First-principles data

We ran HSE06 on an isolated sheet of ScSb3Se4Te2 (remark: doubtful) and found that its E_vac − E_CBM is 4.7 eV.
When a sheet of As5P (+1.5% biaxial strain in its plane) is calculated with HSE06 (remark: doubtful: the k-points may have missed a band edge, or a crossing of bands), the E_vac − E_CBM is 3.5 eV.
When an isolated sheet of WMoO6 (both in-plane lattice constants changed by +1%) is calculated with PBEsol (remark: doubtful), the E_vac − E_CBM is 7.6 eV.
When an isolated sheet of SnS2 (both in-plane lattice constants changed by -1.2%) is calculated with HSE06@PBE, the E_vac − E_CBM is 4.9 eV.
When an isolated sheet of Sb2SeS2 is calculated with PBEsol, the E_vac − E_CBM is 4.4 eV.
We ran LDA on an isolated sheet of BiSbSe3 and found that its E_vac − E_CBM is 5.2 eV.
When a sheet of TiS2 (on the lattice of HfS2) is calculated with PBEsol, the E_vac − E_CBM is 5.7 eV.
When an isolated sheet of Sb2S3 (uniaxially strained by +1.6% along a shortest lattice vector) is calculated with PBEsol, the E_vac − E_CBM is 4.4 eV.
We ran HSE06 on an isolated sheet of HfZrTi2Se8 (-0.5% in-plane uniaxial strain perpendicular to the shortest lattice vector) and found that its E_vac − E_CBM is 5.2 eV.